Simulation summary

Mg incorporated on the Si sublattice neighboring N incorporated on the C sublattice in 4H-SiC (4H polytype, C(h) and Si(k) sites, q = 0, S = 1/2, ~C1) was studied in r2SCAN on HSE06 geometries, where its net spin on all the C atoms equals 0.91 electrons, its net spin on all the Mg atoms equals 0.05 electrons, its net spin on all the N atoms equals 0.01 electrons and its net spin on all the Si atoms equals 0.03 electrons.

Within r2SCAN on HSE06 geometries, C incorporated on the O sublattice neighboring Si incorporated on the Hf sublattice in HfZrO4 in #7 (polar orthorhombic polymorph, (001) planes occupied alternately by hafnium and zirconium, net charge -1, electron spin 1/2, at the oxygen position averaging 2.19 Å from 2 Hf and 2 Zr, symmetry close to C1) (remark: this charge is never the stable one) is found to have a net spin on all the C atoms of 0.70 electrons, a net spin on all the Hf atoms of 0.04 electrons, a net spin on all the O atoms of 0.19 electrons, a net spin on all the Si atoms of 0.00 electrons and a net spin on all the Zr atoms of 0.07 electrons.

Within DD-PBE0 on HSE06 geometries, Ga on C's site in C in Fd-3m (charge +1, spin 1, about C3v symmetry) (remark: probably depends on the cell's size) is found to have a net spin on all the C atoms of 1.87 electrons and a net spin on all the Ga atoms of 0.13 electrons.

C incorporated on the Si sublattice neighboring Zr incorporated on the Si sublattice in low quartz (SiO2) (+1 charge state, S = 1/2, symmetry close to C1) was studied in r2SCAN on HSE06 geometries, where its net spin on all the C atoms equals 0.00 electrons, its net spin on all the O atoms equals 1.01 electrons, its net spin on all the Si atoms equals -0.01 electrons and its net spin on all the Zr atoms equals 0.00 electrons.

Within DD-PBE0 on HSE06 geometries, C incorporated on the O sublattice neighboring a vacant O site in HfO2 in #29 (charge state +3, total spin 1/2, O sites with CN = 3 (avg. O–Hf 2.10 Å) and CN = 4 (avg. 2.18 Å), point group ≈ C1) (remark: the electron may be partly the host's own) is found to have a net spin on all the C atoms of 0.65 electrons, a net spin on all the Hf atoms of 0.12 electrons and a net spin on all the O atoms of 0.23 electrons.

Within PBEsol on HSE06 geometries, C incorporated on the Si sublattice neighboring Ti incorporated on the Si sublattice in beta-Si3N4 (-3 charge state, S = 1/2, symmetry close to C1) is found to have a net spin on all the C atoms of 0.00 electrons, a net spin on all the N atoms of 0.10 electrons, a net spin on all the Si atoms of 0.07 electrons and a net spin on all the Ti atoms of 0.83 electrons.